Relaxed structures from a DFT study of interstitial O near the interface of SiO2 on the polar faces of GaN

They can include metastable forms and reference structures, such as a clean host or a free molecule. Learned potentials proposed many of the starting structures, and made any amorphous part.

A periodic cell (Ga79H6N75O74Si33, charge +1, net moment 1 μB), relaxed in r2SCAN:
267
Lattice="11.4786 0 0 -0.4415 11.4701 0 0.483 -0.349 25.1699" pbc="T T T"
N 2.318 8.87 0.436
N 8.473 7.226 0.517
N 4.613 11.141 0.61
N 9.399 4.206 0.707
N 6.267 4.907 0.749
N 3.241 5.756 0.723
N 0.133 6.501 0.724
N 5.425 8.038 0.69
N 10.726 9.586 0.833
N 1.908 0.484 0.852
N 10.333 1.21 0.912
N 7.218 1.95 0.901
N 1.028 3.491 0.857
N 7.739 10.381 0.852
N 4.13 2.745 0.965
Ga 4.088 9.372 1.219
Ga 8.035 5.456 1.276
Ga 1.895 7.086 1.266
Ga 10.27 7.758 1.259
Ga 7.216 8.574 1.331
Ga 1.046 10.111 1.321
Ga 6.779 0.138 1.394
Ga 3.737 0.906 1.356
Ga 8.999 2.455 1.444
Ga 2.781 4.018 1.441
Ga 11.14 4.761 1.371
Ga 5.016 6.229 1.376
Ga 0.582 1.726 1.505
Ga 5.901 3.21 1.526
Ga 9.473 10.912 1.501
N 4.116 9.338 3.222
N 3.703 0.912 3.336
N 11.17 4.743 3.332
N 8.085 5.514 3.267
N 5.013 6.276 3.319
N 1.921 7.067 3.253
N 10.274 7.797 3.252
N 7.215 8.557 3.286
N 1.045 10.091 3.286
N 6.78 0.143 3.354
N 0.607 1.699 3.427
N 8.979 2.458 3.397
N 5.898 3.212 3.441
N 2.791 3.998 3.376
N 9.443 10.867 3.425
Ga 3.241 5.794 3.946
Ga 0.143 6.545 3.905
Ga 8.531 7.281 3.944
Ga 5.44 8.071 3.924
Ga 2.373 8.837 3.929
Ga 1.936 0.398 3.967
Ga 10.313 1.189 4.034
Ga 7.221 1.921 4.019
Ga 4.113 2.701 4
Ga 1.024 3.494 4.003
Ga 9.399 4.258 3.976
Ga 6.342 5.017 3.986
Ga 10.765 9.562 3.953
Ga 7.663 10.335 3.979
Ga 4.572 11.099 3.959
N 1.926 0.399 5.923
N 1.031 3.478 5.941
N 9.403 4.253 5.934
N 6.341 5.018 5.938
N 3.263 5.784 5.899
N 0.159 6.54 5.885
N 8.538 7.288 5.912
N 5.462 8.064 5.901
N 2.384 8.843 5.896
N 10.776 9.575 5.911
N 7.673 10.336 5.939
N 4.584 11.104 5.924
N 10.32 1.177 5.982
N 7.217 1.931 5.959
N 4.119 2.712 5.951
Ga 3.69 0.909 6.542
Ga 2.792 4.01 6.542
Ga 11.18 4.751 6.532
Ga 1.937 7.056 6.501
Ga 10.301 7.808 6.54
Ga 6.794 0.143 6.572
Ga 0.624 1.685 6.578
Ga 8.981 2.459 6.568
Ga 5.901 3.23 6.561
Ga 8.09 5.521 6.607
Ga 5.021 6.288 6.571
Ga 7.223 8.561 6.578
Ga 4.148 9.326 6.567
Ga 1.048 10.096 6.57
Ga 9.449 10.84 6.565
N 1.965 7.057 8.444
N 6.812 0.147 8.53
N 3.694 0.917 8.486
N 0.645 1.682 8.539
N 8.979 2.449 8.507
N 5.901 3.235 8.512
N 2.774 4.026 8.488
N 11.178 4.736 8.485
N 5.033 6.281 8.546
N 10.3 7.811 8.502
N 7.239 8.563 8.549
N 4.171 9.323 8.544
N 1.056 10.098 8.546
N 9.473 10.829 8.525
N 8.078 5.513 8.579
Ga 4.104 2.735 9.049
Ga 0.191 6.539 9.002
Ga 10.324 1.176 9.088
Ga 2.382 8.817 9.131
Ga 4.589 11.144 9.111
Ga 1.966 0.404 9.208
Ga 7.212 1.949 9.154
Ga 1.029 3.486 9.16
Ga 9.418 4.221 9.155
Ga 3.257 5.785 9.155
Ga 8.552 7.291 9.213
Ga 5.501 8.037 9.214
Ga 10.788 9.558 9.209
Ga 7.709 10.347 9.18
Ga 6.308 4.989 9.253
N 4.047 2.773 10.934
N 0.261 6.551 10.884
N 10.326 1.177 10.997
N 7.182 1.952 11.109
N 9.415 4.195 11.102
N 3.279 5.788 11.104
N 2.428 8.82 11.093
N 7.771 10.366 11.139
N 4.584 11.166 11.076
N 2.012 0.411 11.213
N 0.982 3.499 11.159
N 8.556 7.273 11.196
N 5.524 8.055 11.239
N 6.259 4.963 11.269
N 10.831 9.508 11.254
Ga 4.19 9.369 11.49
Ga 11.158 4.859 11.625
Ga 6.827 0.158 11.725
Ga 3.8 1.052 11.719
Ga 0.58 1.671 11.681
Ga 8.978 2.406 11.724
Ga 5.772 3.12 11.74
Ga 1.945 7.034 11.724
Ga 10.385 7.623 11.698
Ga 9.555 10.894 11.678
Ga 2.786 4.013 11.754
Ga 8.065 5.448 11.78
Ga 7.304 8.611 11.907
Ga 1.142 10.073 11.891
Ga 4.966 6.28 11.981
O 10.686 6.044 13.093
O 4.899 2.023 13.194
H 2.799 3.945 13.288
H 1.744 6.909 13.262
O 6.075 11.14 13.413
O 10.752 0.084 13.53
O 0.323 1.134 13.461
O 8.835 1.923 13.476
O 8.223 5.282 13.564
O 1.364 9.671 13.635
O 7.405 8.871 13.714
O 4.755 6.36 13.797
Si 9.634 5.565 14.267
Si 6.934 10.246 14.44
Si 9.579 0.919 14.469
Si 4.932 2.385 14.807
O 6.027 3.6 14.889
O 3.051 8.016 14.898
Si 2.279 9.447 14.931
O 3.425 10.608 14.942
O 8.261 11.108 14.899
O 10.158 4.226 14.979
Si 3.85 6.62 15.115
O 3.47 2.864 15.309
O 2.733 5.412 15.257
O 9.609 6.806 15.304
O 5.389 1.128 15.707
O 10.327 1.667 15.672
O 5.926 10.098 15.707
O 0.934 3.375 15.752
Si 2.438 3.954 15.927
Si 10.828 3.183 16.016
O 7.315 5.835 16.012
Si 4.617 11.024 15.969
Si 6.739 4.304 16.174
O 1.432 9.534 16.287
Si 8.471 6.926 16.439
O 4.678 6.729 16.54
O 8.125 8.503 16.643
O 7.878 3.301 16.716
O 10.414 9.886 16.865
O 5.586 4.424 17.311
O 10.303 3.419 17.548
O 2.626 4.111 17.499
Si 0.409 9.591 17.51
Si 8.934 9.641 17.49
O 4.115 10.795 17.485
O 8.006 10.953 17.683
Si 5.207 5.909 17.867
O 9.05 6.45 17.873
Si 8.763 3.213 18.086
O 0.445 8.169 18.305
O 0.852 10.792 18.525
O 6.537 6.438 18.68
O 8.515 1.809 18.831
Si 2.689 4.854 18.917
O 4.017 5.79 18.947
Si 4.791 -0.17 19.007
Si 7.928 0.312 18.992
O 9.284 9.178 19.01
O 6.334 0.285 19.123
O 8.261 4.36 19.125
Si 8.066 5.973 19.075
O 1.397 5.796 19.16
O 3.909 1.171 19.253
Si 0.936 7.291 19.578
O 2.8 3.644 19.962
O 3.949 10.071 20.01
Si 1.12 -0.161 20.062
O 2.228 8.02 20.223
O 1.585 1.371 20.314
Si 3.052 2.089 20.285
O 8.059 11.066 20.338
Si 9.35 10.098 20.353
O 8.543 6.628 20.465
O 10.61 11.102 20.456
O 11.187 7.127 20.643
Si 2.805 9.359 20.926
O 1.583 10.413 21.054
Si 9.728 7.366 21.291
O 9.429 8.951 21.476
O 3.921 2.179 21.649
O 5.402 0.071 22.322
O 3.227 8.935 22.447
Si 4.821 1.494 22.78
O 9.653 6.761 22.82
O 5.718 8.979 23.409
O 6.034 2.276 23.538
O 4.935 4.481 23.506
O 11.079 4.599 23.54
O 1.124 7.657 23.516
O 9.79 2.236 23.63
O 8.386 4.428 23.633
O 2.341 5.047 23.571
O 1.139 1.207 23.737
O 6.98 6.57 23.661
O 7.803 -0.23 23.808
O 4.291 6.917 23.798
O 8.312 8.649 23.845
Si 2.293 8.711 23.775
Ga 5.616 10.718 23.79
O 9.929 10.661 23.828
O 3.722 1.021 23.938
Ga 0.774 5.907 23.928
Si 8.536 7.063 23.947
O 1.648 10.21 23.879
Ga 6.629 4.048 23.965
Ga 10.874 0.903 24.104
Si 9.811 3.778 24.05
Si 3.788 5.394 24.098
Si 5.746 7.577 24.088
Si 8.461 10.184 24.249
Si 2.324 0.287 24.262
H 7.687 1.565 25.045
H 1.519 3.091 25.003
H 11.153 9.357 24.986
H 4.688 2.419 25.119

A periodic cell (Ga79H6N75O74Si33, charge +1, net moment 1 μB), relaxed in r2SCAN:
267
Lattice="11.4786 0 0 -0.4415 11.4701 0 0.483 -0.349 25.1699" pbc="T T T"
N 2.293 8.873 0.437
N 8.451 7.228 0.519
N 4.593 11.139 0.605
N 9.378 4.205 0.705
N 6.247 4.907 0.745
N 3.222 5.756 0.715
N 0.112 6.499 0.72
N 5.405 8.039 0.685
N 10.703 9.584 0.833
N 7.72 10.38 0.846
N 1.882 0.481 0.859
N 10.314 1.209 0.911
N 7.198 1.949 0.897
N 1.007 3.49 0.858
N 4.108 2.746 0.964
Ga 4.067 9.373 1.215
Ga 3.715 0.905 1.349
Ga 8.014 5.455 1.274
Ga 1.874 7.084 1.261
Ga 10.25 7.757 1.259
Ga 7.195 8.575 1.328
Ga 1.021 10.11 1.327
Ga 6.759 0.137 1.388
Ga 8.979 2.454 1.442
Ga 2.76 4.021 1.439
Ga 11.119 4.761 1.37
Ga 4.996 6.23 1.37
Ga 0.56 1.727 1.51
Ga 5.881 3.21 1.521
Ga 9.453 10.911 1.501
N 1.903 7.066 3.244
N 4.097 9.337 3.216
N 6.761 0.141 3.348
N 3.682 0.911 3.333
N 11.152 4.742 3.332
N 8.067 5.511 3.264
N 4.994 6.274 3.312
N 10.258 7.796 3.252
N 7.198 8.555 3.28
N 1.024 10.089 3.287
N 0.586 1.699 3.431
N 8.961 2.455 3.395
N 5.88 3.21 3.435
N 2.772 4 3.374
N 9.425 10.866 3.425
Ga 3.222 5.796 3.945
Ga 0.129 6.544 3.905
Ga 8.514 7.278 3.939
Ga 5.422 8.069 3.916
Ga 2.353 8.834 3.924
Ga 1.915 0.395 3.967
Ga 10.293 1.187 4.037
Ga 7.202 1.92 4.014
Ga 4.096 2.701 3.993
Ga 1.006 3.493 4.005
Ga 9.381 4.254 3.974
Ga 6.323 5.014 3.983
Ga 10.747 9.56 3.957
Ga 7.645 10.332 3.974
Ga 4.552 11.099 3.953
N 1.901 0.395 5.924
N 4.104 2.716 5.943
N 1.016 3.475 5.945
N 9.388 4.247 5.932
N 6.323 5.011 5.934
N 3.245 5.788 5.895
N 0.15 6.541 5.881
N 8.523 7.284 5.904
N 5.447 8.06 5.886
N 2.365 8.841 5.883
N 10.763 9.574 5.916
N 7.657 10.331 5.93
N 4.563 11.105 5.916
N 10.301 1.173 5.989
N 7.2 1.929 5.953
Ga 3.665 0.916 6.526
Ga 2.781 4.016 6.539
Ga 11.163 4.756 6.527
Ga 1.927 7.064 6.516
Ga 10.287 7.803 6.536
Ga 6.779 0.139 6.56
Ga 0.604 1.683 6.579
Ga 8.96 2.454 6.572
Ga 5.885 3.224 6.564
Ga 8.073 5.518 6.597
Ga 5.005 6.287 6.569
Ga 7.205 8.556 6.57
Ga 4.128 9.318 6.552
Ga 1.04 10.087 6.579
Ga 9.428 10.832 6.569
N 6.798 0.137 8.511
N 3.657 0.933 8.466
N 8.956 2.436 8.517
N 5.89 3.219 8.52
N 2.769 4.034 8.481
N 11.165 4.745 8.475
N 5.026 6.276 8.533
N 1.968 7.075 8.458
N 10.292 7.803 8.489
N 7.225 8.551 8.534
N 4.16 9.315 8.507
N 9.452 10.816 8.53
N 0.622 1.683 8.56
N 8.066 5.502 8.564
N 1.059 10.086 8.564
Ga 0.193 6.548 9.008
Ga 10.293 1.156 9.09
Ga 4.086 2.739 9.056
Ga 1.025 3.512 9.126
Ga 9.406 4.216 9.141
Ga 4.555 11.135 9.05
Ga 1.951 0.39 9.188
Ga 7.19 1.922 9.169
Ga 6.295 4.985 9.242
Ga 3.255 5.794 9.169
Ga 8.543 7.282 9.192
Ga 5.476 8.042 9.216
Ga 2.412 8.823 9.199
Ga 10.779 9.545 9.21
Ga 7.679 10.329 9.182
N 4.03 2.787 10.946
N 0.288 6.55 10.885
N 4.502 11.211 10.948
N 10.316 1.142 11.022
N 0.982 3.518 11.139
N 9.413 4.178 11.08
N 3.288 5.79 11.105
N 7.713 10.336 11.144
N 7.166 1.889 11.154
N 8.568 7.247 11.171
N 5.516 8.044 11.189
N 2.497 8.85 11.168
N 10.825 9.48 11.211
N 1.96 0.417 11.29
N 6.258 4.942 11.256
Ga 0.57 1.698 11.467
Ga 11.149 4.868 11.606
Ga 6.709 0.065 11.685
Ga 3.778 1.06 11.691
Ga 8.969 2.397 11.721
Ga 5.768 3.105 11.733
Ga 10.394 7.614 11.674
Ga 4.292 9.446 11.704
Ga 9.511 10.817 11.743
Ga 2.788 4.039 11.781
Ga 8.063 5.431 11.758
Ga 1.971 7.05 11.77
Ga 7.285 8.546 11.872
Ga 1.114 10.027 11.908
Ga 4.978 6.298 11.957
O 10.685 6.017 13.08
O 5.473 10.404 13.08
O 4.938 1.948 13.192
H 2.77 3.945 13.305
H 1.769 6.858 13.291
O 8.987 2.036 13.489
O 8.216 5.268 13.541
O 9.89 11.179 13.485
O 7.318 8.705 13.714
O 1.288 9.645 13.663
O 4.872 6.455 13.784
Si 9.621 5.565 14.246
Si 9.284 0.656 14.254
Si 6.533 9.985 14.295
O 7.907 -0.165 14.453
Si 4.955 2.353 14.799
O 6.072 3.545 14.869
O 3.186 8.132 14.862
Si 2.216 9.439 14.949
O 10.108 4.238 15.015
Si 3.999 6.743 15.116
O 3.189 10.743 15.059
O 3.515 2.9 15.3
O 2.929 5.519 15.309
O 9.611 6.825 15.262
O 11.06 1.731 15.463
O 5.639 9.93 15.638
O 5.38 1.073 15.689
O 1.023 3.72 15.686
O 9.81 1.068 15.794
Si 2.581 4.072 15.929
Si 10.982 3.32 15.996
O 7.36 5.793 15.987
Si 4.474 11.013 16.008
Si 6.763 4.275 16.153
O 1.368 9.33 16.302
Si 8.489 6.903 16.415
O 4.819 6.851 16.551
O 8.088 8.464 16.633
O 7.877 3.266 16.724
O 10.379 9.834 16.901
O 5.581 4.453 17.251
O 10.349 3.33 17.492
O 2.711 4.1 17.515
Si 0.377 9.535 17.533
Si 8.892 9.584 17.503
O 4.085 10.806 17.548
O 7.946 10.889 17.66
Si 5.274 5.943 17.847
O 9.106 6.426 17.835
Si 8.808 3.157 18.051
O 0.393 8.163 18.406
O 0.872 10.776 18.478
O 6.617 6.393 18.679
O 8.567 1.758 18.804
Si 2.756 4.869 18.921
O 4.075 5.821 18.923
Si 7.937 0.281 18.981
O 9.217 9.116 19.02
Si 4.804 -0.158 19.061
O 6.346 0.299 19.14
O 8.362 4.321 19.099
Si 8.15 5.932 19.055
O 1.455 5.802 19.154
O 3.933 1.185 19.305
Si 0.966 7.271 19.629
Si 1.126 -0.165 20.013
O 2.838 3.664 19.977
O 3.98 10.074 20.056
O 1.569 1.378 20.261
Si 3.037 2.102 20.302
O 2.259 8.019 20.251
Si 9.354 10.057 20.342
O 8.069 11.035 20.328
O 10.616 11.064 20.388
O 8.621 6.58 20.451
O 11.249 7.059 20.721
Si 2.813 9.371 20.948
O 1.59 10.43 21.026
Si 9.771 7.329 21.312
O 9.483 8.921 21.472
O 3.853 2.176 21.699
O 5.389 0.082 22.316
O 3.21 8.965 22.478
Si 4.79 1.49 22.797
O 9.649 6.746 22.843
O 5.713 8.979 23.398
O 4.921 4.491 23.493
O 11.066 4.585 23.538
O 1.106 7.653 23.515
O 9.767 2.231 23.629
O 6 2.277 23.554
O 8.365 4.419 23.627
O 2.323 5.05 23.562
O 1.125 1.215 23.739
O 6.967 6.574 23.66
O 7.785 -0.229 23.804
O 4.274 6.922 23.793
Si 2.261 8.717 23.789
O 8.306 8.653 23.83
Ga 5.598 10.717 23.782
O 9.911 10.666 23.821
Ga 0.753 5.902 23.924
O 1.592 10.208 23.886
O 3.71 0.986 23.959
Si 9.791 3.773 24.047
Ga 6.608 4.049 23.964
Si 8.521 7.068 23.951
Ga 10.858 0.905 24.105
Si 3.77 5.398 24.089
Si 5.729 7.579 24.083
Si 8.445 10.187 24.244
Si 2.295 0.281 24.27
H 7.669 1.564 25.041
H 1.495 3.087 25.003
H 11.133 9.356 24.986
H 4.672 2.424 25.119

A periodic cell (Ga79H6N75O74Si33, charge +1, net moment 1 μB), relaxed in r2SCAN:
267
Lattice="11.4786 0 0 -0.4415 11.4701 0 0.483 -0.349 25.1699" pbc="T T T"
N 2.307 8.849 0.431
N 8.463 7.2 0.507
N 4.601 11.115 0.601
N 9.388 4.181 0.699
N 6.256 4.88 0.742
N 3.23 5.732 0.711
N 0.124 6.478 0.714
N 5.416 8.012 0.68
N 1.893 0.46 0.848
N 1.017 3.466 0.849
N 10.714 9.562 0.826
N 7.727 10.356 0.847
N 10.321 1.188 0.908
N 7.205 1.924 0.898
N 4.119 2.722 0.968
Ga 10.258 7.733 1.243
Ga 4.079 9.348 1.205
Ga 3.725 0.881 1.341
Ga 8.021 5.429 1.26
Ga 1.888 7.061 1.252
Ga 7.203 8.548 1.316
Ga 1.035 10.088 1.311
Ga 6.764 0.113 1.382
Ga 8.985 2.43 1.434
Ga 2.77 3.995 1.43
Ga 11.129 4.736 1.357
Ga 5.006 6.202 1.36
Ga 0.57 1.702 1.498
Ga 5.89 3.185 1.52
Ga 9.461 10.889 1.492
N 1.907 7.04 3.239
N 10.258 7.769 3.239
N 4.101 9.312 3.211
N 6.762 0.116 3.349
N 3.686 0.884 3.329
N 11.154 4.713 3.321
N 8.069 5.485 3.255
N 4.997 6.248 3.306
N 7.198 8.53 3.275
N 1.028 10.065 3.281
N 0.59 1.671 3.424
N 8.962 2.429 3.392
N 5.882 3.183 3.438
N 2.775 3.97 3.369
N 9.425 10.841 3.421
Ga 3.227 5.766 3.931
Ga 0.13 6.516 3.884
Ga 8.514 7.25 3.922
Ga 5.421 8.042 3.906
Ga 2.359 8.808 3.912
Ga 10.748 9.533 3.936
Ga 4.553 11.071 3.946
Ga 1.92 0.372 3.956
Ga 10.297 1.163 4.023
Ga 7.204 1.894 4.01
Ga 4.097 2.672 3.988
Ga 1.009 3.466 3.993
Ga 9.381 4.229 3.96
Ga 6.325 4.99 3.973
Ga 7.644 10.307 3.965
N 1.906 0.374 5.923
N 4.1 2.679 5.946
N 1.012 3.446 5.938
N 9.379 4.221 5.922
N 6.318 4.987 5.928
N 3.245 5.753 5.882
N 0.14 6.508 5.862
N 8.514 7.254 5.891
N 5.435 8.035 5.886
N 2.366 8.812 5.881
N 10.754 9.543 5.9
N 7.647 10.308 5.933
N 4.559 11.074 5.918
N 10.3 1.148 5.982
N 7.197 1.903 5.957
Ga 3.671 0.881 6.535
Ga 2.778 3.984 6.528
Ga 11.155 4.724 6.507
Ga 1.919 7.022 6.484
Ga 10.278 7.767 6.509
Ga 7.197 8.522 6.548
Ga 1.032 10.062 6.542
Ga 9.425 10.807 6.542
Ga 6.764 0.117 6.557
Ga 0.603 1.656 6.567
Ga 8.96 2.43 6.557
Ga 5.878 3.202 6.553
Ga 8.066 5.489 6.588
Ga 4.998 6.258 6.559
Ga 4.126 9.295 6.557
N 1.943 7.021 8.418
N 6.772 0.125 8.524
N 3.67 0.885 8.495
N 8.957 2.413 8.512
N 5.873 3.204 8.512
N 2.761 3.998 8.472
N 11.146 4.706 8.455
N 5.011 6.251 8.531
N 10.267 7.761 8.466
N 7.206 8.518 8.52
N 4.145 9.294 8.542
N 1.037 10.065 8.522
N 9.442 10.792 8.518
N 0.616 1.651 8.566
N 8.052 5.476 8.566
Ga 0.173 6.504 8.984
Ga 10.285 1.133 9.069
Ga 7.184 1.926 9.147
Ga 4.077 2.709 9.057
Ga 1.014 3.492 9.108
Ga 9.395 4.197 9.138
Ga 2.352 8.768 9.119
Ga 10.772 9.497 9.144
Ga 7.655 10.301 9.119
Ga 4.559 11.108 9.118
Ga 1.949 0.355 9.175
Ga 6.28 4.963 9.243
Ga 3.238 5.76 9.163
Ga 8.521 7.255 9.19
Ga 5.471 8.002 9.201
N 4.017 2.741 10.946
N 0.237 6.503 10.854
N 10.308 1.107 11.046
N 7.169 1.931 11.114
N 0.956 3.497 11.124
N 9.389 4.164 11.091
N 3.251 5.763 11.089
N 2.373 8.783 11.066
N 7.694 10.315 11.07
N 4.545 11.129 11.114
N 8.511 7.241 11.182
N 5.486 8.03 11.238
N 10.806 9.421 11.153
N 1.967 0.386 11.266
N 6.232 4.936 11.267
Ga 0.592 1.678 11.425
Ga 4.121 9.317 11.477
Ga 9.474 10.756 11.539
Ga 11.122 4.846 11.607
Ga 6.798 0.13 11.695
Ga 8.955 2.388 11.713
Ga 5.745 3.103 11.745
Ga 10.355 7.559 11.653
Ga 3.782 1.036 11.752
Ga 2.767 4.009 11.779
Ga 8.033 5.418 11.783
Ga 1.908 6.988 11.775
Ga 7.259 8.578 11.897
Ga 1.085 10.01 11.889
Ga 4.923 6.252 11.975
O 10.638 6.048 13.068
O 4.89 2.062 13.228
O 10.594 10.845 13.235
H 2.701 3.911 13.301
H 1.692 6.918 13.282
O 6.691 -0.114 13.451
O 9.055 1.991 13.492
O 8.207 5.264 13.572
O 1.526 9.743 13.616
O 7.445 8.987 13.678
O 4.764 6.363 13.798
O 11.181 0.458 13.987
Si 9.605 5.622 14.272
Si 7.03 10.361 14.437
Si 9.636 1.055 14.625
Si 4.946 2.439 14.841
O 6.049 3.647 14.925
O 3.14 8.076 14.934
Si 2.371 9.496 14.949
O 8.394 11.178 14.929
O 3.507 10.666 14.983
O 10.164 4.348 15.072
Si 3.89 6.658 15.132
O 3.481 2.912 15.343
O 2.767 5.47 15.318
O 9.569 6.904 15.259
O 6.026 10.205 15.703
O 5.428 1.202 15.752
O 10.318 1.831 15.835
O 0.945 3.469 15.809
Si 2.472 4.017 15.975
O 7.333 5.889 16.02
Si 4.696 11.09 16.006
Si 10.847 3.353 16.138
Si 6.762 4.358 16.206
O 1.466 9.595 16.27
Si 8.478 6.993 16.446
O 4.733 6.778 16.546
O 8.153 8.573 16.677
O 7.915 3.37 16.76
O 10.458 9.934 16.877
O 5.62 4.48 17.351
O 2.666 4.133 17.548
Si 0.459 9.625 17.511
Si 8.982 9.7 17.521
O 4.214 10.829 17.518
O 10.322 3.587 17.662
O 8.075 11.03 17.717
Si 5.235 5.974 17.885
O 9.067 6.493 17.868
Si 8.773 3.305 18.153
O 0.486 8.189 18.283
O 0.906 10.814 18.536
O 6.558 6.531 18.684
O 8.561 1.884 18.873
Si 4.861 -0.139 19.049
Si 7.991 0.378 19.036
Si 2.734 4.895 18.956
O 4.044 5.858 18.962
O 9.339 9.235 19.036
Si 8.077 6.056 19.087
O 6.399 0.332 19.172
O 8.233 4.441 19.177
O 1.433 5.828 19.189
O 3.968 1.196 19.285
Si 0.965 7.33 19.579
O 2.879 3.691 20.002
O 4.016 10.079 20.019
Si 1.186 -0.113 20.068
O 2.244 8.082 20.215
O 1.629 1.428 20.292
Si 3.108 2.127 20.31
Si 9.415 10.149 20.385
O 8.134 11.13 20.373
O 8.559 6.723 20.464
O 10.682 11.142 20.479
O 11.209 7.169 20.635
Si 2.855 9.396 20.939
O 1.668 10.49 21.066
Si 9.761 7.413 21.305
O 9.489 9.001 21.505
O 3.952 2.198 21.683
O 5.359 0.041 22.323
O 3.24 8.93 22.453
Si 4.837 1.474 22.806
O 9.666 6.764 22.812
O 5.729 8.955 23.398
O 4.933 4.469 23.495
O 11.068 4.584 23.534
O 1.128 7.637 23.502
O 6.053 2.232 23.578
O 9.782 2.219 23.617
O 8.375 4.416 23.632
O 2.335 5.029 23.556
O 6.977 6.553 23.645
O 1.129 1.184 23.73
O 7.798 -0.253 23.803
O 4.277 6.906 23.795
O 8.315 8.627 23.839
Si 2.294 8.693 23.77
O 9.923 10.642 23.833
Ga 5.611 10.696 23.766
Ga 0.771 5.888 23.917
Si 8.532 7.039 23.934
O 1.642 10.19 23.876
O 3.71 1.018 23.954
Si 9.8 3.76 24.041
Ga 6.615 4 23.958
Ga 10.864 0.886 24.099
Si 3.785 5.374 24.08
Si 5.739 7.553 24.075
Si 8.453 10.162 24.244
Si 2.318 0.269 24.255
H 7.66 1.543 25.041
H 1.509 3.062 24.994
H 11.142 9.338 24.979
H 4.687 2.398 25.122
